DFT results

At the revPBE level, Pb substituting for In (site 1 of 2) in In2AlGaS6 [R3] (1 in 6) (remark: doubtful) shows a net spin moment of the cell of 0.245 μB and a largest spin moment on one atom of 0.034 μB.
According to PBE, Pb substituting for In in In2PAs [P-4m2] (6.25% Pb) (remark: doubtful) has a net spin moment of the cell of 0.499 μB and a largest spin moment on one atom of 0.047 μB.
According to HSE06, the Sb_Se defect (next to 3 In) in rhombohedral InGaSe₂ [#160] (dopant: Sb, 12.5%) (remark: doubtful) has a net spin moment of the cell of 0.250 μB and a largest spin moment on one atom of 0.079 μB.
According to PBE+D3(BJ), the V_W⁰ defect (site 1 of 2) in trigonal W₂Mo₂S₅Se₃ [#156] (36-atom supercell) (remark: doubtful: the moment doesn't fit the electron count, so bands are partly filled on this k-mesh) has a net spin moment of the cell of 0.690 μB and a largest spin moment on one atom of 0.079 μB.
At the PBE level, the Sn_Fe defect (site 1 of 2) in rhombohedral BiFe₂AlO₆ [#146] (1 of 8 replaced) (remark: doubtful: the moment doesn't fit the electron count, so bands are partly filled on this k-mesh) shows a net spin moment of the cell of 4.89 μB and a largest spin moment on one atom of 3.758 μB.
According to r²SCAN+D3(BJ), a neutral Zn vacancy in Mg3ZnO4 [Pm-3m] (32-atom cell) has a net spin moment of the cell of 2 μB and a largest spin moment on one atom of 0.138 μB.
At the PBEsol level, a neutral B vacancy in BN [Cmc21] (under +1% of biaxial strain in the (11-20) plane, 32-atom cell) shows a net spin moment of the cell of 2.981 μB and a largest spin moment on one atom of 0.424 μB.
At the PBEsol+D3 level, the Te_Br defect (site 2 of 2) in monoclinic antimony tribromide [#12] (1 of 24 replaced) shows a net spin moment of the cell of 1 μB and a largest spin moment on one atom of 0.683 μB.
According to PBE, K substituting for Ba in BaSrCuO2Br [R3m] (1 in 4) (remark: doubtful) has a net spin moment of the cell of 1.001 μB.
According to PBE, a neutral Al vacancy in In2AlGaO6 [R3] (40-atom cell) has a net spin moment of the cell of 3 μB and a largest spin moment on one atom of 0.352 μB.
According to PBE, the Ga_Si defect in alpha-cristobalite silica (1 of 8 replaced) has a net spin moment of the cell of 0.998 μB and a largest spin moment on one atom of 0.122 μB.
At the PBEsol level, the Mg_In defect in rhombohedral InFe₃O₆ [#146] (1 of 4 replaced) shows a net spin moment of the cell of 19 μB and a largest spin moment on one atom of 3.458 μB.
According to mBJ, the V_Sb⁰ defect (site 2 of 5) in monoclinic Al₆Sb₅As [#6] (24-atom supercell) (remark: doubtful) has a net spin moment of the cell of 0.004 μB and a largest spin moment on one atom of 0.000 μB.
At the HSEsol level, the Au_Cd defect (site 7 of 8) in trigonal Cd₈SSe₄Te₃ [#156] (dopant: Au, 12.5%) (remark: doubtful) shows a net spin moment of the cell of 0.252 μB and a largest spin moment on one atom of 0.072 μB.
At the PBE level, the Cuᵢ⁰ defect in orthorhombic tungsten trioxide [#65] (biaxial ε∥ = +0.75% on (110), 32 atoms/cell) (remark: doubtful) shows a net spin moment of the cell of 0.000 μB and a largest spin moment on one atom of 0.000 μB.
At the PBEsol level, the V_C⁰ defect in monoclinic BaC₂N₂S₂ [#15] (28-atom supercell) shows a net spin moment of the cell of 2 μB and a largest spin moment on one atom of 0.650 μB.
At the PBEsol level, the V_I⁰ defect (site 3 of 6) in trigonal AuCu₂I₃ [#156] (36-atom supercell) (remark: doubtful: the moment doesn't fit the electron count, so bands are partly filled on this k-mesh) shows a net spin moment of the cell of 0.506 μB and a largest spin moment on one atom of 0.030 μB.
According to vdW-DF-C09, Cu substituting for Zn in MgZnO2 [Pmn21] (1 in 8) has a net spin moment of the cell of 1 μB and a largest spin moment on one atom of 0.569 μB.
At the PBEsol level, Cl substituting for S in defect chalcopyrite ZnGa2S4 [I-4] (1 in 20) shows a net spin moment of the cell of 0.926 μB and a largest spin moment on one atom of 0.183 μB.
According to r2SCAN, the Zn_Al defect (6-fold site) in sillimanite (Al₂SiO₅) [#62] (1 of 8 replaced) has a net spin moment of the cell of 1 μB and a largest spin moment on one atom of 0.169 μB.
At the r2SCAN level, Hg substituting for Ga in Sc3GaN4 [R-3m] (1 in 4) shows a net spin moment of the cell of 0.946 μB and a largest spin moment on one atom of 0.102 μB.
At the LDA level, a neutral O vacancy in MgPbO2 [P4mm] (32-atom cell) shows a net spin moment of the cell of 0.073 μB and a largest spin moment on one atom of 0.005 μB.
According to PBE, the Sn_V defect (site 2 of 2) in a sheet of V₂MoO₈ (1 of 6 replaced) has a net spin moment of the cell of 1 μB and a largest spin moment on one atom of 0.805 μB.
At the PBE level, the Ta_W defect in tetragonal WMoO₆ [#99] (1 of 4 replaced) (remark: doubtful) shows a net spin moment of the cell of 0.008 μB and a largest spin moment on one atom of 0.002 μB.
At the WC level, the V_Si⁰ defect in orthorhombic silicon carbide [#44] (biaxial ε∥ = +2.25% on (110), 32 atoms/cell) shows a net spin moment of the cell of 2 μB and a largest spin moment on one atom of 0.460 μB.
At the LDA level, Cd substituting for Al in α-RbAlF4 [P4/mbm] (1 in 4) shows a net spin moment of the cell of 0.999 μB and a largest spin moment on one atom of 0.194 μB.
At the PBE level, a neutral N vacancy (site 1 of 6) in ScAl5N6 [Cm] (36-atom cell) shows a net spin moment of the cell of 1 μB and a largest spin moment on one atom of 0.305 μB.
At the mBJ level, the Ge_Al defect in rhombohedral scandium aluminate [#161] (1 of 8 replaced) shows a net spin moment of the cell of 1 μB and a largest spin moment on one atom of 0.461 μB.
According to PBEsol, Zn substituting for Al in GaAlO3 [R32] (1 in 8) has a net spin moment of the cell of 1 μB and a largest spin moment on one atom of 0.120 μB.
At the PBE+D3(BJ) level, O substituting for F in rutile MgF2 [P42/mnm] (under +1.5% of biaxial strain in the (001) plane, 1 in 16) shows a net spin moment of the cell of 1 μB and a largest spin moment on one atom of 0.987 μB.
According to PBE+D3(BJ), a neutral Se vacancy (site 1 of 2) in Hf3S4Se2 [P3m1] (36-atom cell) (remark: doubtful: the moment doesn't fit the electron count, so bands are partly filled on this k-mesh) has a net spin moment of the cell of 1.698 μB and a largest spin moment on one atom of 0.203 μB.
At the WC level, the F_O defect (4-fold site) in M'-yttrium tantalate [#13] (1 of 16 replaced) shows a net spin moment of the cell of 1 μB and a largest spin moment on one atom of 0.542 μB.